Calculated properties

| compound | case | functional | remark | result |
|---|---|---|---|---|
| cubic FeNi$_3$(110)/orthorhombic lanthanum lutetium oxide (001) | - | r2SCAN+rVV10 with HSE06 band edges | this method failed a lab check: a barrier's change between two metals on one substrate | n-type Schottky barrier height 3.01 eV; p-type Schottky barrier height 3.54 eV |
| Fm-3m Ag(111) on I41/amd YPO4(110) | - | r2SCAN+rVV10 with HSE06 band edges | this method failed a lab check: a barrier's change between two metals on one substrate | n-type Schottky barrier height 3.27 eV; p-type Schottky barrier height 4.60 eV |
| monoclinic tantalum triselenide (001)/tetragonal Ga$_2$AsP(100) [zincblende (110)] | - | r2SCAN+rVV10 with HSE06 band edges | this method failed a lab check: a barrier's change between two metals on one substrate | n-type Schottky barrier height 0.91 eV; p-type Schottky barrier height 0.85 eV |
| MoPt$_2$Si$_3$–SiGe(100) interface | - | r2SCAN with HSE06 band edges | this method failed its lab check | n-type Schottky barrier height 0.74 eV; p-type Schottky barrier height 0.29 eV |
| Te substituting for Si at the C54-TiSi$_2$(111)/Si(001) interface | 1.12×10¹⁴ per cm² | r2SCAN meta-GGA | an idealized interface; this method failed its lab check | electron barrier height 0.25 eV; hole barrier height 0.53 eV |
| MgCu$_2$–3C-SiC(100) interface | - | r2SCAN with HSE06 band edges | this method failed its lab check | n-type Schottky barrier height 0.48 eV; p-type Schottky barrier height 1.74 eV |
| Nb$_2$Se$_3$–aluminum nitride (0001) interface | - | r2SCAN with HSE06 band edges | this method failed its lab check | n-type Schottky barrier height 1.94 eV; p-type Schottky barrier height 3.66 eV |
| hafnium trialuminide–Cd$_2$SeTe(110) interface | - | r2SCAN with HSE06 band edges | this method failed its lab check | n-type Schottky barrier height -0.10 eV; p-type Schottky barrier height 1.20 eV |